First-principles data

compound, symmetry, theory, result
NiRh₂Pt, "I4̄m2, no. 119", DFT (r2SCAN), imaginary part of the interband dielectric function at 0.5 eV 166; imaginary part of the interband dielectric function at 0.75 eV 101; imaginary part of the interband dielectric function at 1 eV 75; imaginary part of the interband dielectric function at 1.25 eV 73; imaginary part of the interband dielectric function at 1.5 eV 54; imaginary part of the interband dielectric function at 2 eV 32
Y₆Ru₅Zn, "Immm, no. 71", DFT (r2SCAN), imaginary part of the interband dielectric function at 3 eV 11; imaginary part of the interband dielectric function at 5 eV 9.1
Y₂PI₂, "P3̄m1, no. 164", r2SCAN+rVV10, imaginary part of the interband dielectric function at 3 eV 4.0; imaginary part of the interband dielectric function at 5 eV 5.3
Ta₃WTe₂S₆, "Imm2, no. 44", r2SCAN+rVV10, imaginary part of the interband dielectric function at 3 eV 8.5; imaginary part of the interband dielectric function at 5 eV 11
Sr₃Cu₄Sn₄, "I4̄3m, no. 217", DFT (r2SCAN), imaginary part of the interband dielectric function at 0.5 eV 52; imaginary part of the interband dielectric function at 0.75 eV 40; imaginary part of the interband dielectric function at 1 eV 40; imaginary part of the interband dielectric function at 1.25 eV 25; imaginary part of the interband dielectric function at 1.5 eV 18; imaginary part of the interband dielectric function at 2 eV 16
Sr₂Ir₄Ga₃Sn, "P4̄m2, no. 115", DFT (r2SCAN), imaginary part of the interband dielectric function at 3 eV 9.4; imaginary part of the interband dielectric function at 5 eV 5.2
YPt₂O₆, "P3̄1m, no. 162", DFT (r2SCAN), imaginary part of the interband dielectric function at 3 eV 2.2; imaginary part of the interband dielectric function at 5 eV 5.9
SrAg₂InSn, "Imm2, no. 44", DFT (r2SCAN), imaginary part of the interband dielectric function at 0.5 eV 18; imaginary part of the interband dielectric function at 0.75 eV 22; imaginary part of the interband dielectric function at 1 eV 18; imaginary part of the interband dielectric function at 1.25 eV 15; imaginary part of the interband dielectric function at 1.5 eV 16; imaginary part of the interband dielectric function at 2 eV 17
La₃Mg₂Ag, "P4/mmm, no. 123", DFT (r2SCAN), imaginary part of the interband dielectric function at 0.5 eV 56; imaginary part of the interband dielectric function at 0.75 eV 38; imaginary part of the interband dielectric function at 1 eV 31; imaginary part of the interband dielectric function at 1.25 eV 30; imaginary part of the interband dielectric function at 1.5 eV 25; imaginary part of the interband dielectric function at 2 eV 14
Ba₂Pd₆AsP, "R3̄m, no. 166", DFT (r2SCAN), imaginary part of the interband dielectric function at 0.5 eV 41; imaginary part of the interband dielectric function at 0.75 eV 28; imaginary part of the interband dielectric function at 1 eV 14; imaginary part of the interband dielectric function at 1.25 eV 12; imaginary part of the interband dielectric function at 1.5 eV 12; imaginary part of the interband dielectric function at 2 eV 15
YSc2Rh4Zn, R-3m, DFT (r2SCAN), imaginary part of the interband dielectric function at 3 eV 12; imaginary part of the interband dielectric function at 5 eV 13
Ca₃MgIn₁₂, "P4/mmm, no. 123", DFT (r2SCAN), imaginary part of the interband dielectric function at 0.5 eV 128; imaginary part of the interband dielectric function at 0.75 eV 74; imaginary part of the interband dielectric function at 1 eV 67; imaginary part of the interband dielectric function at 1.25 eV 47; imaginary part of the interband dielectric function at 1.5 eV 32; imaginary part of the interband dielectric function at 2 eV 15
YSc₂Zr₂, "P4/mbm, no. 127", DFT (r2SCAN), imaginary part of the interband dielectric function at 3 eV 14; imaginary part of the interband dielectric function at 5 eV 5.6
Y₂Ir₂Cu, "C2/c, no. 15", DFT (r2SCAN), imaginary part of the interband dielectric function at 0.5 eV 60; imaginary part of the interband dielectric function at 0.75 eV 36; imaginary part of the interband dielectric function at 1 eV 32; imaginary part of the interband dielectric function at 1.25 eV 29; imaginary part of the interband dielectric function at 1.5 eV 24; imaginary part of the interband dielectric function at 2 eV 20
CaRh₃Si₂, "P6/mmm, no. 191", DFT (r2SCAN), imaginary part of the interband dielectric function at 3 eV 7.2; imaginary part of the interband dielectric function at 5 eV 5.9
Y₄AsS₃, "I4/mmm, no. 139", DFT (r2SCAN), imaginary part of the interband dielectric function at 0.5 eV 14; imaginary part of the interband dielectric function at 0.75 eV 3.4; imaginary part of the interband dielectric function at 1 eV 1.5; imaginary part of the interband dielectric function at 1.25 eV 0.97; imaginary part of the interband dielectric function at 1.5 eV 0.92; imaginary part of the interband dielectric function at 2 eV 0.85
Y₈GaGe₃Se₄, "R3̄m, no. 166", r2SCAN+rVV10, imaginary part of the interband dielectric function at 0.5 eV 39; imaginary part of the interband dielectric function at 0.75 eV 18; imaginary part of the interband dielectric function at 1 eV 14; imaginary part of the interband dielectric function at 1.25 eV 13; imaginary part of the interband dielectric function at 1.5 eV 12; imaginary part of the interband dielectric function at 2 eV 8.7
La₂AgZn₄Si₃, "P4̄m2, no. 115", DFT (r2SCAN), imaginary part of the interband dielectric function at 0.5 eV 34; imaginary part of the interband dielectric function at 0.75 eV 33; imaginary part of the interband dielectric function at 1 eV 36; imaginary part of the interband dielectric function at 1.25 eV 29; imaginary part of the interband dielectric function at 1.5 eV 26; imaginary part of the interband dielectric function at 2 eV 24
TmMo₆S₈, "R3̄, no. 148", DFT (r2SCAN), imaginary part of the interband dielectric function at 3 eV 14; imaginary part of the interband dielectric function at 5 eV 12
Ca₃Ag₄Ga₂, "C2/m, no. 12", DFT (r2SCAN), imaginary part of the interband dielectric function at 3 eV 3.7; imaginary part of the interband dielectric function at 5 eV 4.4
HfFeC, "P6̄2m, no. 189", DFT (r2SCAN), imaginary part of the interband dielectric function at 3 eV 16; imaginary part of the interband dielectric function at 5 eV 11
Ba₂SrCaPt, "P4/mmm, no. 123", DFT (r2SCAN), imaginary part of the interband dielectric function at 0.5 eV 27; imaginary part of the interband dielectric function at 0.75 eV 29; imaginary part of the interband dielectric function at 1 eV 28; imaginary part of the interband dielectric function at 1.25 eV 19; imaginary part of the interband dielectric function at 1.5 eV 14; imaginary part of the interband dielectric function at 2 eV 8.3
PuAu₂Zn₃, "P6/mmm, no. 191", DFT (r2SCAN), imaginary part of the interband dielectric function at 0.5 eV 80; imaginary part of the interband dielectric function at 0.75 eV 55; imaginary part of the interband dielectric function at 1 eV 41; imaginary part of the interband dielectric function at 1.25 eV 32; imaginary part of the interband dielectric function at 1.5 eV 22; imaginary part of the interband dielectric function at 2 eV 15
Ni5RuPt4, P4/mmm, DFT (r2SCAN), imaginary part of the interband dielectric function at 0.5 eV 141; imaginary part of the interband dielectric function at 0.75 eV 100; imaginary part of the interband dielectric function at 1 eV 62; imaginary part of the interband dielectric function at 1.25 eV 46; imaginary part of the interband dielectric function at 1.5 eV 37; imaginary part of the interband dielectric function at 2 eV 24